DFT results

compound	space group	method	remark	formation enthalpy [eV atom⁻¹]
MgBrAt	C2/m	LDA	-	-1.39
Mn8P2Sb5As	#8	MACE-MPA-0 (machine-learned potential)	doubtful	-0.15
KBaSb	#194	PBEsol	-	-0.82
Mo2VSnS8	#44	rVV10	-	-0.69
IrPt2AgO6	#146	optB86b-vdW	-	-0.46
ScPdCuNi3	#160	LDA	doubtful: it includes the strain energy of another functional's geometry	-0.36
FeRh5Pt4	#123	PBEsol	not the ground state	-0.03
Mg2TeS	#65	PET-MAD-S 1.6+D3(BJ) (machine-learned potential)	-	-1.33